{"formula": "As replacing Si at the coincidence-site interface joining the (001) face of B20 CoSi to the (0001) face of Ti", "case": "Γ = 1/1.15 atoms/nm², 6:15 interface supercell, twisted by 0°, Ti lattice strained 3.4% and -0.5%", "xc": "r2SCAN meta-GGA", "remark": "not checked against measurements; an idealized interface, with no sites tried inside the Ti; the partner has distorted; r2SCAN probably overstates its magnetism; a lower structure may exist; a lower, rearranged form isn't counted; may not be fully relaxed; the host has moments that may be an artifact; the interface was relaxed in a higher electronic state", "energy change on moving the solute from a substitutional site in bulk CoSi to the most stable segregation site [eV]": -1.00}
{"formula": "Mn substituting for Si at the coincidence interface of B20 CoSi(001) with Ti-terminated TiN(111)", "case": "solute on the most open Si site, one per 1.15 nm², 6:15 cell match, 0° rotation, TiN strain 1.5% and -2.4%", "xc": "r2SCAN meta-GGA", "remark": "not checked against measurements; an idealized interface, with no sites tried inside the TiN; r2SCAN probably overstates its magnetism; the host has moments that may be an artifact; the interface was relaxed in a higher electronic state", "impurity segregation energy with respect to a substitutional lattice site in bulk CoSi (negative if bound) [eV]": -0.80}